Formula, Space group, Case, Theory, Remark, Result
ScSi₂NbO₈, I4̄m2, -, r²SCAN, without LO-TO splitting, top optical phonon 1046 cm⁻¹
hexagonal diamond Si, P6₃/mmc, "+2% biaxial strain in (112̄0), no Poisson relaxation", HSE06, -, mean distance to the nearest neighbour 2.374 Å; shortest distance from Si to its first shell of neighbours 2.374 Å; longest distance from Si to its first shell of neighbours 2.410 Å
Ta₂NbAsP₂, Amm2, "[001] axis strained by -3%, remaining dimensions unchanged", LAK, -, density of states within about 0.2 eV of the Fermi level 0.139 states/eV per atom
ErCoZn, Imma, -, PET-OMat-S (machine-learned potential), -, volume 16.5 Å³ per atom